compound  case  theory  remark  result
amorphous SiO2 with an OH coverage of 4.1 nm⁻²  etch step (*O)SiF3 + HF(g) → *OH + SiF4(g) (HF breaking the last Si-O back bond; once the site has reacted with 2 HF), 1.45 nm² cell, Si site starting with 1.56, 1.57 and 1.57 Å bonds to F and one 1.60 Å bond to O  ωB97M-V//r²SCAN+rVV10 with a CCSD(T) cluster correction  not checked against measurements; one patch of a glass that a learned potential made; one site of one small amorphous model; the surface is metastable, as it has a lower form  adsorption energy before reaction (negative if bound) -0.44 eV; reaction energy (from the separated reactants to the separated products) 0.04 eV; reaction energy (from the separated reactants to the adsorbed products, before desorption) -0.31 eV
reaction Al(CH3CH(CH3)O)(N(CH3)2)* → Al(CH3CH(CH3)O)* + N(CH3)2* on Al-terminated γ-TiAl(110)  -  harmonic transition-state theory on optB88-vdW//rev-vdW-DF2  the same calculation in rev-vdW-DF2 missed its lab check on barriers  log10 of the forward rate constant in s⁻¹ (200 °C) 2.9; log10 of the forward rate constant in s⁻¹ (300 °C) 4.8; log10 of the forward rate constant in s⁻¹ (400 °C) 6.2; log10 of the backward rate constant in s⁻¹ (300 °C, per site at unit coverages) 9.1